First-principles data

We ran LAK on r²SCAN geometries on AlP (F-43m) with C on 1.56% of the P sites (3.8×10²⁰ cm⁻³) (periodic array of neutral dopants, at the undoped r2SCAN lattice, no spin-orbit coupling) (remark: not checked against measurements) and found that its ratio of free-hole concentration to dopant concentration is 1.
When Ge (Fd-3m) substitutionally doped with 1.4×10²¹ cm⁻³ Be (3.12 at.%) (neutral dopants arranged periodically, fixed undoped r2SCAN cell, without spin-orbit interaction, Ec evaluated at L) is calculated with TASK on r²SCAN geometries (remark: the same calculation in HSE06 missed its lab check), the blue shift of the absorption edge of the undoped host at the same hole concentration in jellium is 1.373 eV, the conductivity effective mass of the undoped host with an equal hole concentration in jellium is 0.345 m_e and the unscreened free-carrier plasma energy of the dopant-free host under p-type jellium doping to the same carrier concentration is 3.31 eV.
When the reaction ZrI* + F* + SiI4(g) → ZrI2* + SiFI3(g) at a top Zr atom (originally bonded to 6 F) on non-crystalline ZrF₄ (cell area 1.39 nm²) is calculated with RPBE//r²SCAN+rVV10 (remark: not checked against measurements; one site of one small amorphous model), the reaction energy of ligand uptake is 0.65 eV.
When the reaction HCOO* → HCO* + O* on Pt(111) is calculated with r²SCAN+rVV10//rev-vdW-DF2 (remark: not checked against measurements), the energy change of the surface reaction, each species adsorbed on its own is 0.73 eV.
We ran rev-vdW-DF2 on an ordered monolayer of the carboxylic acid C3H6O2 (R-COOH → RCOO* + ½ H2, R = ethyl) on bare (110) surface of RuAl (5.32 molecules per square nanometre, with 2 in the computational cell) (remark: this kind of calculation missed its lab check; r2SCAN+rVV10's magnetism here may be an artefact) and found that its d_SAM (top uncoated-surface atom to top adsorbate atom, excl. H) is 4.3 Å.
When a surface O atom (bonded to 2 Al, and to N of the adsorbate; accepting an H bond from O; level with the adsorbate-free surface's top heavy atom) beside reacted atomic N (turned into NH (with H from the slab, on O)) on hydroxylated α-Al₂O₃(0001) (15.3 bridging OH/nm²) (surface coverage 0.73 nm⁻²) is calculated with PBEsol ΔSCF on r²SCAN+rVV10 geometries (remark: its lab check passed, but had no case like this; other products may be lower), the binding energy Eb of the oxygen 1s level with respect to the vacuum level of the surface without adsorbates (calibrated to one measured line) is 536.71 eV and the ΔBE(O 1s) vs. the substrate peak is 2.37 eV.
We ran r²SCAN+rVV10 on bismuth replacing selenium (BiSe) in triclinic Ge₄SeS₃ in P1̄, triclinic (atomically ordered alloy) (remark: this charge state isn't settled) and found that its QTAIM charge of the Bi atom with the defect in the +1 charge state is 0.20 e.
When a Zn atom (bonded to 4 O at 1.95 to 2.07 Å) in In-Ga-Zn oxide (amorphous, 2:1:3 metal atomic ratio) (pristine structure from quench run 3) is calculated with HSE06 on r²SCAN geometries (remark: such values missed their lab check; a learned potential made the glass), the ⁶⁷Zn NMR quadrupolar coupling parameter C_Q is 24.7 MHz.
When an In atom (with a share of the trapped electrons; neighbours O at 2.20, 2.29, 2.30, 2.37 and 2.38 Å; nearest metal Ga at 2.80 Å; 2.0 Å from the defect) at an O vacancy with one H 3.3 Å away (charge -1; as H on metal; the missing O was bonded to 2 Ga and 1 Zn; the metals nearest to the vacant site are Ga at 1.6 Å, In at 2.0 Å, Ga at 2.2 Å, Zn at 3.3 Å and In at 3.7 Å) in In-Ga-Zn oxide (amorphous, 10:1:1 metal atomic ratio) is calculated with r²SCAN (remark: not checked against measurements; a learned potential made the glass; it may ionize in a larger cell; metals trap two of the electrons, and in HSE06 such forms are almost never as stable as charge +1; includes a lasting rearrangement of the glass; without the cell's charged background, about 0.2 eV higher per unit of positive charge; with the core hole its sign may differ), the initial-state In 1s binding energy relative to the average for indium in the defect-free film is 0.41 eV and the initial-state ΔBE(In 1s) vs. the same atom without the defect is 0.26 eV.
We ran harmonic transition-state theory on rev-vdW-DF2 on Al(CH₃)₃(a) + RuF₅(a) → Al(CH₃)₃F(a) + RuF₄(a) on a Ru(0001) surface (remark: this method missed its lab check on barriers; a lower path, on which other bonds change too, may exist; the barrier may be far too high, as the top wasn't joined to the reactant; no saddle, as the path falls straight to the products; further bonds break past the saddle) and found that its log₁₀(k1/s⁻¹), forward step, per site with θ = 1 for each adsorbed reactant, T = 200 °C is 7.8, its log₁₀(k1/s⁻¹), forward step, per site with θ = 1 for each adsorbed reactant, T = 300 °C is 8.7 and its log₁₀(k1/s⁻¹), forward step, per site with θ = 1 for each adsorbed reactant, T = 400 °C is 9.3.
When an isolated Bi adatom at the B-type step (triangular microfacet) on Ti(0001) is calculated with r²SCAN+rVV10 (remark: this method missed its lab check on barriers), the energy barrier for adatom hops across the upper terrace is 0.064 eV, the energy barrier for hops parallel to the step, at its lower edge is 0.067 eV, the energy barrier for an adatom at the upper step edge to hop down to the lower terrace is 0.918 eV, the ΔEES for the hopping mechanism, ETS(descent) − ETS(terrace) is 0.695 eV, the step-descent barrier by exchange, from the upper step edge is 0.189 eV and the Schwoebel barrier for exchange at the step edge (descent saddle less terrace saddle) is -0.034 eV.
We ran r²SCAN+rVV10 on the reaction Si-O + H2S → Si-SH + H-O of one molecule with one Si-O bond in amorphous organosilica (SiCOH) with a quarter of its siloxane linkages replaced by Si-CH₂-Si (represented by Si₃₂C₁₆O₄₈H₃₂) (attack on Si bonded to 4 O, cleaving one typical 1.62 Å bond to O that bridges 2 Si at 136°) (remark: the glass is a bond-switching model) and found that its zero-point correction ΔE_ZPE for the intact molecule adjacent to the bond before reaction (vs. isolated molecule and pristine glass) is 0.10 eV and its zero-point energy correction to the reaction energy (relative to the free gas and the empty glass) is 0.15 eV.
When boron replacing oxygen (BO) in cubic dysprosium(III) oxide is calculated with r²SCAN with HSE06 band edges (remark: the host's gap may be too narrow; 4f levels left out), the (0/2+) defect level above the top of the valence band is 4.11 eV and the (0/2+) defect level below the bottom of the conduction band is 1.34 eV.
When a hydrogen interstitial defect complexed with scandium replacing hafnium (Hᵢ–Sc_{Hf}) in ferroelectric orthorhombic hafnium dioxide (charge -1, spin 1/2, about C1 symmetry, nucleus: Sc with 7 O at 2.11 to 2.31 Å and 1 H at 2.39 Å, part of the defect, 2.39 Å from the atom with the most spin) is calculated with PBEsol on HSE06 geometries (remark: this charge is never the stable one; the electron may be partly the host's own), the Voronoi spin population of the atom is 0.006 electrons.
When a Zn atom (neighbours O at 1.98, 1.99, 1.99 and 2.03 Å; nearest metal Ga at 3.06 Å) in a-GaZnO (Ga:Zn = 5:1) (pristine structure from quench run 3) is calculated with LAK ΔSCF on r²SCAN geometries (remark: not checked against measurements; a learned potential made the glass), the Zn 2p binding energy relative to the average for zinc in the defect-free film is -0.06 eV.
We ran PBE0-D3(BJ)//ωB97X-D3(BJ) (ωB97X-V for some structures) on the gas-phase protolysis Ni(dmap)2 + CH3OH → Ni(CH3O)(dmap) + Hdmap (Hdmap: 1-dimethylamino-2-propanol, dmap: 1-dimethylamino-2-propoxide) (remark: the same calculation in ωB97M-V missed its lab check on activation energies; the saddle lies below the separated products) and found that its enthalpic barrier at 298 K from infinitely separated reactants along the triplet reaction path is -40.9 kJ/mol.